Simulation summary

DFT-PBEsol predicts that Ni2Pd2AsP (No. 99) has a near-Fermi-level density of states (DOS, window half-width ≈ 0.4 eV) of 0.630 states/eV per atom, a G_Hill of 15.84 GPa, a Young's modulus E in the Hill approximation of 46.15 GPa, a second-order elastic constant C11 of 195.4 GPa, a second-order elastic constant C12 of 165.3 GPa and a second-order elastic constant C13 of 158.9 GPa. TASK gives As substituting for Se (site 5 of 6) in TaW3S2Se6 (Pm) (1 in 12) a near-Fermi-level density of states (DOS, window half-width ≈ 0.4 eV) of 0.337 states/eV per atom. r²SCAN+rVV10 predicts that a Sb dopant on a Hf site (Sb_Hf) in HfBa4O6 (No. 167) (1 in every 4 substituted) has a net spin magnetisation per cell of 1 μB and a highest spin moment of any atom of 0.187 μB. DFT (r2SCAN) gives La2GeS5 (No. 55) a heat of formation of -1.68 eV per atom.